First-principles data

When GaB2As2Sb [Imm2] (+1% biaxial strain in the (100) plane) is calculated with mTASK, the electronic DOS in a window of about ±0.2 eV centered on the Fermi energy is 0.062 states/eV per atom.

When Ti4FeAu3 [P4/mmm] (+1.5% biaxial strain in the (110) plane, other dimensions held) is calculated with r2SCAN, the electronic DOS in a window of about ±0.2 eV centered on the Fermi energy is 1.082 states/eV per atom and the mean in-plane stress σ∥ (positive = tensile) is 5.013 GPa.

We ran TASK on MnSeTe [#156] and found that its electronic DOS in a window of about ±0.2 eV centered on the Fermi energy is 0.356 states/eV per atom, its average Fermi velocity is 5.419 10⁵ m/s, its spin polarization near the Fermi level is 59.63 % and its maximum site-projected spin moment is 3.882 μ_B.

We ran HSE06 on IrPtAg₃Al₅ [#99] (on the lattice of IrPtNi3Al5) and found that its electronic DOS in a window of about ±0.2 eV centered on the Fermi energy is 0.211 states/eV per atom.

When hexagonal gallium monotelluride [#194] (at 2 GPa) is calculated with rev-vdW-DF2, the electronic DOS in a window of about ±0.2 eV centered on the Fermi energy is 0.031 states/eV per atom.

When AuPd₂AgSn₂ [#156] is calculated with HSE06, the electronic DOS in a window of about ±0.2 eV centered on the Fermi energy is 0.278 states/eV per atom.

When Ti2PBi [P63/mmc] is calculated with LDA, the electronic DOS in a window of about ±0.2 eV centered on the Fermi energy is 0.423 states/eV per atom, the Voigt–Reuss–Hill shear modulus is 69.56 GPa, the Young's modulus (Voigt–Reuss–Hill average) is 175.7 GPa, the c11 is 188.3 GPa, the c12 is 87.44 GPa and the c13 is 92.43 GPa.

When CaLaCd [#107] is calculated with vdW-DF-cx, the electronic DOS in a window of about ±0.2 eV centered on the Fermi energy is 0.889 states/eV per atom, the average Fermi velocity is 3.304 10⁵ m/s, the Voigt–Reuss–Hill shear modulus is 19.44 GPa, the Young's modulus (Voigt–Reuss–Hill average) is 49.35 GPa, the c11 is 55.68 GPa and the c12 is 17.07 GPa.

When A15 triniobium germanide [#223] (-0.5% biaxial strain in the (111) plane) is calculated with HSE06 (remark: doubtful: the cells may differ in a second way, such as a distortion that only some of them made, so their differences needn't come from the stated change), the electronic DOS in a window of about ±0.2 eV centered on the Fermi energy is 0.965 states/eV per atom.

When CaScMg₄Cu₄ [#2] is calculated with r2SCAN, the electronic DOS in a window of about ±0.2 eV centered on the Fermi energy is 0.531 states/eV per atom.

When Ba2MnSeO6 [P4/mmm] (on the lattice of Ba2MnTeO6) is calculated with HSE06, the electronic DOS in a window of about ±0.2 eV centered on the Fermi energy is 0.093 states/eV per atom, the spin polarization near the Fermi level is 30.61 % and the maximum site-projected spin moment is 3.700 μ_B.

When SeTe [#12] (+1% biaxial strain in the (001) plane) is calculated with HSE06+D3(BJ), the electronic DOS in a window of about ±0.2 eV centered on the Fermi energy is 0.232 states/eV per atom and the average Fermi velocity is 9.257 10⁵ m/s.

We ran TM on Sc₆In₂N [#225] and found that its electronic DOS in a window of about ±0.2 eV centered on the Fermi energy is 1.012 states/eV per atom.

We ran r2SCAN on La₂NiGa₄Ge₂ [#139] and found that its electronic DOS in a window of about ±0.2 eV centered on the Fermi energy is 0.458 states/eV per atom.

We ran rSCAN on Sc₃BiTe₂ [#71] and found that its electronic DOS in a window of about ±0.2 eV centered on the Fermi energy is 0.646 states/eV per atom.

We ran HSE06 on Ta₅Pt [#12] and found that its electronic DOS in a window of about ±0.2 eV centered on the Fermi energy is 0.483 states/eV per atom.

When CoAu₂AgIn₂ [#160] (on the lattice of PdAu2AgIn2) is calculated with HSE06, the electronic DOS in a window of about ±0.2 eV centered on the Fermi energy is 0.389 states/eV per atom, the spin polarization near the Fermi level is -26.66 % and the maximum site-projected spin moment is 2.596 μ_B.

We ran LDA on W (wolfram) [#227] (+0.75% biaxial strain in the (001) plane) and found that its electronic DOS in a window of about ±0.2 eV centered on the Fermi energy is 1.337 states/eV per atom, its E_strain is 0.774 meV/atom and its mean in-plane stress σ∥ (positive = tensile) is 1.203 GPa.

We ran PBEsol on TiMo₃ [#225] (+3% biaxial strain in the (111) plane, other dimensions held) and found that its electronic DOS in a window of about ±0.2 eV centered on the Fermi energy is 0.843 states/eV per atom, its average Fermi velocity is 5.376 10⁵ m/s, its E_strain is 39.44 meV/atom and its mean in-plane stress σ∥ (positive = tensile) is 13.38 GPa.

When MgLaNi₂Ga₂ [#164] (+2.4% biaxial strain in the (0001) plane) is calculated with LDA, the electronic DOS in a window of about ±0.2 eV centered on the Fermi energy is 0.634 states/eV per atom and the mean in-plane stress σ∥ (positive = tensile) is 4.862 GPa.

We ran HSE06 on PtSn₄ [#68] and found that its electronic DOS in a window of about ±0.2 eV centered on the Fermi energy is 0.238 states/eV per atom.

When Ba₂IrO₄ [#139] (+2% biaxial strain in the (001) plane) is calculated with HISS+SOC, the electronic DOS in a window of about ±0.2 eV centered on the Fermi energy is 0.208 states/eV per atom, the E_strain is 11.15 meV/atom and the mean in-plane stress σ∥ (positive = tensile) is 5.542 GPa.

We ran MS1 on IrCoAl₂ [#123] (+3% biaxial strain in the (001) plane, other dimensions held) and found that its electronic DOS in a window of about ±0.2 eV centered on the Fermi energy is 0.245 states/eV per atom, its average Fermi velocity is 5.544 10⁵ m/s, its spin polarization near the Fermi level is 23.34 %, its maximum site-projected spin moment is 0.680 μ_B, its E_strain is 32.98 meV/atom and its mean in-plane stress σ∥ (positive = tensile) is 13.18 GPa.

When Co₃Pd₂ [#123] is calculated with optB88-vdW, the electronic DOS in a window of about ±0.2 eV centered on the Fermi energy is 1.229 states/eV per atom, the spin polarization near the Fermi level is -74.37 % and the maximum site-projected spin moment is 1.859 μ_B.